* CuNi2Co [P4/mmm], (110) surface, 3.5 Å thick film: PBEsol E_surf 2.51 J/m^2
* In8Zn [I4/mmm], (110) surface, 14.0 Å thick film: PET-OMAD-S (machine-learned potential) E_surf 0.41 J/m^2
* AlB2-type CrB2, (11-20) surface, 4.4 Å thick film: PBEsol E_surf 2.93 J/m^2
* mu-Co7Ta6, (10-11) surface, 8.2 Å thick film: EAM (force field) E_surf 2.37 J/m^2
* IrO3 [R-3c], (11-20) surface, 9.6 Å thick film: vdW-DF2 (remark: doubtful: it includes the strain energy of another functional's geometry) E_surf 1.06 J/m^2
* InPt2Sr2 [C2/c], (100) surface, 5.0 Å thick film: PBEsol E_surf 0.84 J/m^2
* CoFe7 [I4/mmm], (100) surface, 4.0 Å thick film: MACE-MPA-0 (machine-learned potential) E_surf 2.30 J/m^2
* AuCuZn2 [Pmmn], (100) surface, 11.0 Å film: LDA (remark: doubtful: it includes the strain energy of another functional's geometry) E_surf 1.27 J/m^2
* ZnPd4Ti4 [I4/mmm], (001) surface, 3.8 Å thick film: vdW-DF-cx (remark: doubtful: it includes the strain energy of another functional's geometry) E_surf 2.19 J/m^2
* InCu2Mg [Fm-3m], (110) surface, 11.1 Å thick film: HSE06 (remark: doubtful: it includes the strain energy of another functional's geometry) E_surf 0.93 J/m^2
* half-Heusler BiAuCa, (110) surface, 4.8 Å thick film: PBEsol E_surf 0.71 J/m^2
* Rh3NbTi2 [P4/mmm], (110) surface, 4.1 Å thick film: r²SCAN+SOC (remark: doubtful: it includes the strain energy of another functional's geometry) E_surf 2.13 J/m^2
* PtSbSe [P3m1], (11-20) surface, 11.7 Å thick film: r²SCAN+SOC (remark: doubtful: it includes the strain energy of another functional's geometry) E_surf 0.78 J/m^2
* GaIn3P2Sb2 [R3m], (11-20) surface, 4.3 Å thick film: r²SCAN E_surf 0.44 J/m^2
* Sn4Cu [P4/nbm], (101) surface, 4.3 Å thick film: N12 (remark: doubtful: it includes the strain energy of another functional's geometry) E_surf 0.47 J/m^2
* HfPo [P6_3/mmc], (11-20) surface, 9.3 Å thick film: MS-PBEl (remark: doubtful: it includes the strain energy of another functional's geometry) E_surf 0.72 J/m^2